First-principles data

With binary-encounter-Bethe (BEB) theory on Hartree-Fock orbitals with an ωB97M-V threshold, we obtain for gaseous Zn(allyl)Cl (name: (allyl)chlorozinc) (remark: not checked against measurements) a total ionization cross section at an incident electron energy of 10 eV of 0.163 Å², a total ionization cross section at an incident electron energy of 12 eV of 0.525 Å², a total ionization cross section at an incident electron energy of 15 eV of 1.98 Å², a total ionization cross section at an incident electron energy of 20 eV of 4.82 Å², a total ionization cross section at an incident electron energy of 30 eV of 8.86 Å² and a total ionization cross section at an incident electron energy of 50 eV of 12.3 Å².
With r2SCAN + T-matrix, we obtain for interstitial Fe in C (Fd-3m) (charge -2) (remark: not checked against measurements) a phonon-scattering resonance frequency f_res of 8.1 THz.
With r2SCAN meta-GGA, we obtain for an O atom (of a hydroxyl; neighbours Ga at 1.89 Å (which has 4 O), Ga at 1.89 Å (4 O); H at 1.005 Å; 1.0 Å from the defect) at interstitial H (charge +1; as a hydroxyl; nearest metals Ga at 2.4 Å, Zn at 2.6 Å, Ga at 2.6 Å, Ga at 3.1 Å and Zn at 3.1 Å) in InGaZnO₄ (amorphous) (remark: not checked against measurements; a learned potential made the glass; without the cell's charged background, about 0.2 eV higher per unit of positive charge; with the core hole its sign may differ) an O 1s binding energy shift in the initial-state approximation, relative to the O mean in the pristine film of 1.42 eV and a defect-induced initial-state shift in the O 1s binding energy of the same atom of 1.33 eV.
Calculations on Ti on the Ga site in CuAu-ordered AlGaAs₂ (P4̄m2) (an ordered alloy) with DD-RSH-CAM yield a nearest-neighbour Ti–As distance, charge state +1 of 2.46 Å, a distance of the Ti atom from the lattice site, charge +1 of 0.03 Å, a nearest-neighbour Ti–As distance, charge state 0 of 2.51 Å, a distance of the Ti atom from the lattice site, charge 0 of 0.02 Å, a nearest-neighbour Ti–As distance, charge state -1 of 2.56 Å and a distance of the Ti atom from the lattice site, charge -1 of 0.01 Å.